Computed values

We ran PBE on Cd$_{3}$STe$_{2}$ (Cm) and found that its E$_{form}$ is -0.48 eV atom⁻¹. When Ni$_{3}$PtGe$_{2}$Si$_{2}$ (Pm) is calculated with PET-OMat-S (machine-learned potential), the E$_{form}$ is -0.42 eV atom⁻¹. When a 2D sheet of TiSnSe$_{4}$ (P2/m) (thickness 1 layer) is calculated with PBEsol (remark: doubtful: it includes the strain energy of another functional's geometry), the E$_{form}$ is -0.66 eV atom⁻¹. When GeSiN$_{2}$O (P2$_{1}$) is calculated with r2SCAN+D3(BJ)-ATM, the E$_{form}$ is -1.27 eV atom⁻¹. When LuIn$_{3}$Al$_{4}$O$_{12}$ (R3) is calculated with SevenNet-l3i5 (machine-learned potential), the E$_{form}$ is -2.50 eV atom⁻¹. When Ru$_{2}$Pt (C2/m) is calculated with SevenNet-l3i5 (machine-learned potential), the E$_{form}$ is 0.00 eV atom⁻¹. When Na2TaNbO6 (C2) is calculated with PW91 (remark: doubtful: it includes the strain energy of another functional's geometry), the E$_{form}$ is -2.60 eV atom⁻¹. When ScGaO$_{3}$ (R32) is calculated with PBEsol (remark: doubtful: it includes the strain energy of another functional's geometry), the E$_{form}$ is -2.73 eV atom⁻¹. When In$_{2}$GaAlSe$_{6}$ (R3) is calculated with PBEsol, the E$_{form}$ is -0.53 eV atom⁻¹. We ran MACE-MPA-0+D3(BJ) (machine-learned potential) on Na$_{2}$Sb$_{2}$TeSe$_{3}$ (Pm) and found that its E$_{form}$ is -0.63 eV atom⁻¹. We ran r²SCAN on GeSiO4 (Pmmm) (remark: doubtful: it includes the strain energy of another functional's geometry) and found that its E$_{form}$ is -2.35 eV atom⁻¹. When GaAlP$_{2}$ (R3m) is calculated with PBE (remark: doubtful: it includes the strain energy of another functional's geometry), the E$_{form}$ is -0.55 eV atom⁻¹. We ran PET-MAD-S 1.6 (machine-learned potential) on InGaS$_{3}$ (C2/m) and found that its E$_{form}$ is -0.81 eV atom⁻¹. We ran LDA on CdMg3S3Se (R3m) (remark: doubtful: it includes the strain energy of another functional's geometry) and found that its E$_{form}$ is -1.24 eV atom⁻¹. We ran PET-OMat-S+D3(BJ) (machine-learned potential) on Sc$_{9}$AlIn$_{2}$N$_{12}$ (C2/m) and found that its E$_{form}$ is -1.66 eV atom⁻¹. We ran LDA on RhCoNiAl$_{3}$ (Immm) (remark: doubtful: it includes the strain energy of another functional's geometry) and found that its E$_{form}$ is -0.79 eV atom⁻¹. We ran LDA on SnGeBi$_{4}$Te$_{8}$ (P$\bar{1}$) (remark: doubtful: it includes the strain energy of another functional's geometry) and found that its E$_{form}$ is -0.15 eV atom⁻¹. We ran LDA on Sn$_{3}$C$_{5}$ (P$\bar{4}$3m) and found that its E$_{form}$ is 1.22 eV atom⁻¹. We ran MACE-MPA-0 (machine-learned potential) on Cd2ZnSSe2 (I-4m2) and found that its E$_{form}$ is -0.66 eV atom⁻¹. When indium monobismuthide (P4/nmm) is calculated with SevenNet-l3i5 (machine-learned potential), the E$_{form}$ is -0.01 eV atom⁻¹. When Al$_{4}$B$_{4}$N$_{4}$As$_{3}$P (P$\bar{6}$m2) is calculated with PBE+D3(BJ), the E$_{form}$ is -0.23 eV atom⁻¹. We ran PBEsol on SnGeO$_{4}$ (I4$_{1}$md) and found that its E$_{form}$ is -1.74 eV atom⁻¹. We ran PBEsol on TaW$_{2}$Mo (Cmm2) and found that its E$_{form}$ is -0.07 eV atom⁻¹. When In$_{6}$Al (C2/m) is calculated with LDA (remark: doubtful: it includes the strain energy of another functional's geometry), the E$_{form}$ is 0.09 eV atom⁻¹. We ran LAK on SnSiO$_{4}$ (P2$_{1}$) (remark: doubtful: it includes the strain energy of another functional's geometry) and found that its E$_{form}$ is -2.33 eV atom⁻¹. When K$_{2}$Ba$_{3}$Sr$_{2}$Ca (R3m) is calculated with PET-OMAD-S (machine-learned potential), the E$_{form}$ is 0.11 eV atom⁻¹. When Rb$_{4}$MoSe$_{3}$S (R3m) is calculated with PET-OMat-S (machine-learned potential), the E$_{form}$ is -0.84 eV atom⁻¹. We ran PBEsol on Ta3NbN4O4 (Cm) (remark: doubtful: it includes the strain energy of another functional's geometry) and found that its E$_{form}$ is -1.91 eV atom⁻¹. We ran PBEsol on Cu2Sb-type manganese aluminum germanide (P4/nmm) and found that its E$_{form}$ is -0.23 eV atom⁻¹. When CsK3Hg4Sb4 (P2/m) is calculated with PBEsol (remark: doubtful: it includes the strain energy of another functional's geometry), the E$_{form}$ is -0.36 eV atom⁻¹. When Sb4SeTe5 (C2/m) is calculated with PET-MAD-S 1.6 (machine-learned potential), the E$_{form}$ is -0.18 eV atom⁻¹. We ran MACE-MPA-0+D3(BJ) (machine-learned potential) on Cd$_{2}$SSe (Cm) and found that its E$_{form}$ is -0.63 eV atom⁻¹.